{"compound": "rutile germanium oxide", "space_group": "#136", "system": "Cr_Ge center, charge 0, spin 1, about D2h symmetry, nucleus: Ge with 6 O at 1.86 to 1.91 Å, 2.87 Å from the atom with the most spin, mean of 2 alike", "method": "PBEsol on HSE06 geometries", "remark": "the sign means little, as η is near 1", "⁷³Ge NQCC (eQV_zz/h) [MHz]": 15.5}